Computed values

cubic Sc2O3 in Ia-3, F on O's site next to interstitial H, charge -1, C1 symmetry | RPBE at r²SCAN's lattice | bond length H-Sc (the shortest at the defect, 80-site cell, one k-point) 1.960 Å | bond length F-Sc (the shortest at the defect, 80-site cell, one k-point) 2.181 Å
MgO, $\mathrm{H_{i}}$–$\mathrm{Sc_{Mg}}$ complex, 0 charge state, C_3v configuration | RPBE at r²SCAN's lattice | bond length H-Sc (at the defect) 1.715 Å